DFT results

In2Ga3AlSb6 (Cm)
functional: PET-OMat-S (machine-learned potential)
formation enthalpy: -0.11 eV/atom

4H-zinc sulphide, neutral H interstitial (H(i)), calculated in a cell of 32 atoms
functional: AM05
remark: doubtful: the moment doesn't fit the electron count, so bands are partly filled on this k-mesh
computed max. energy gap near E_F: 1.609 eV
computed E_LUMO − E_HOMO: 0.000 eV
experiment: undoped ZnS (4H, P63mc): band gap 3.85 eV